Computed values

With r2SCAN+rVV10, we obtain for monolayer H-MoTe2 on a polar monolayer of CuGaP2Se6 (√3×√3 on 1×1 cells, rotated by 30°, the polar layer strained to fit) (remark: not checked against measurements) a biaxial strain of the CuGaP2Se6 layer of -3.04 %, a magnitude of the electrostatic potential step across a lone CuGaP2Se6 layer on this lattice of 0.001 V and a biaxial strain of the H-MoTe2 layer of 0.00 %.